Simulation summary

orthorhombic CrFePtPd (Pmm2, #25), strained +3.38% in shear between [001] and [010]
functional: r²SCAN
density of states within about 0.4 eV of the Fermi level: 0.728 states/eV per atom
largest spin moment on one atom: 3.211 μB

monoclinic TiNbCN (Cm, #8), +0.75% isotropic strain within the (001) plane
functional: GGA-PBEsol
density of states within about 0.4 eV of the Fermi level: 0.346 states/eV per atom
energy relative to the unstrained cell: 1.956 meV/atom
mean in-plane stress, positive in tension: 4.297 GPa

trigonal Zr$_4$Fe$_6$AlSb (P$\bar{3}$m1, #164), magnetic moments reversed on every other (0001) plane
functional: DFT-LDA
density of states within about 0.4 eV of the Fermi level: 0.904 states/eV per atom
largest spin moment on one atom: 1.340 μB
energy relative to the ferromagnetic start: 8.50 meV per Fe atom

monoclinic NbWCN (Cm, #8)
functional: optB86b-vdW
density of states within about 0.4 eV of the Fermi level: 0.136 states/eV per atom

tetragonal CoNiSi$_4$ (P4/nmm, #129)
functional: GGA-PBEsol
density of states within about 0.4 eV of the Fermi level: 0.202 states/eV per atom

trigonal Si$_6$CGe$_5$ (P3m1, #156), at 2 GPa
functional: PW91
density of states within about 0.4 eV of the Fermi level: 0.081 states/eV per atom

orthorhombic ordered W$_{0.5}$Mo$_{0.5}$Si$_2$ (Cmme, #67), -2% isotropic strain within the (010) plane
functional: GGA-PBEsol
density of states within about 0.4 eV of the Fermi level: 0.128 states/eV per atom
energy relative to the unstrained cell: 17.85 meV/atom
mean in-plane stress, positive in tension: -10.99 GPa

LiZn (I41/amd)
functional: PBE+D3(BJ)
density of states within about 0.4 eV of the Fermi level: 0.302 states/eV per atom